Calculated properties

According to rVV10, manganese diiodide (No. 12) has an I-site bond length averaged over the 3 nearest neighbours of 2.917 Å.
At the r2SCAN meta-GGA level, HfTaCN (No. 160) (remark: doubtful: it includes the strain energy of another functional's geometry) shows a formation energy of -1.30 eV/atom.
At the r2SCAN meta-GGA level, ScCu$_2$InO$_4$ (No. 12) (+1.5% strain along [001], no Poisson relaxation) shows a calculated E$_{gap}$ of 1.47 eV.
At the LDA (VWN) level, EuCo2Si2 (I4/mmm) (-3% biaxial strain in the (001) plane) (remark: doubtful) shows a density of states within about 0.2 eV of the Fermi energy of 0.845 states/eV per atom and a spin polarisation near the Fermi level of 43.93 %.
According to PET-MAD-S 1.6 (machine-learned potential), WN (P63mc) (remark: without LO-TO splitting) has a highest-frequency Γ mode without LO–TO splitting of 707 cm⁻¹.
According to CHGNet 0.3.0 (machine-learned potential), KCuZrS$_3$ (No. 63) (under biaxial strain of +1% in the (100) plane) has a volume of 22.4 Å3/atom.
According to GGA-PBEsol, Ge$_3$Si$_{11}$ (No. 44) has a longest Si bond length in the first coordination shell of 2.391 Å.
At the r2SCAN meta-GGA level, ordered Hf$_{0.5}$Zr$_{0.5}$N (No. 164) (under uniaxial strain of -1.5% in the [11-20] direction) shows a calculated E$_{gap}$ of 0.00 eV.
At the GGA-PBEsol level, BaAlGe (No. 187) (under biaxial strain of +1.5% in the (0001) plane) shows a min. optical phonon freq. at Γ (imag. as negative) of 45.84 cm⁻¹.
According to GGA-PBE, KLaTe$_2$ (No. 166) has a calculated E$_{gap}$ of 1.69 eV.
At the GGA-PBE level, ordered Si$_{0.5}$Sn$_{0.5}$ (No. 119) shows a volume of 22.0 Å3/atom.
According to GGA-PBEsol, FeCo$_4$Ni (No. 156) has a net magnetization of 1.56 Bohr magnetons per atom.
At the GGA-PBE level, CuIn (No. 166) (pressure: 5 GPa) shows a ΔV/V of -6.446 %.
At the PBE+D3(BJ) level, TiZrSe$_3$Te (No. 11) (using the HfZrSe$_3$Te cell parameters) shows a density of states within about 0.4 eV of the Fermi energy of 0.315 states/eV per atom.
According to EAM (force field), PdCo5 (P-6m2) has a single-crystal elastic constant C44 of 55.12 GPa.
At the PW91 level, B1 zirconium monocarbide shows a density of states within about 0.2 eV of the Fermi energy of 0.152 states/eV per atom and a Fermi-surface average of v$_F$ of 5.577 10⁵ m/s.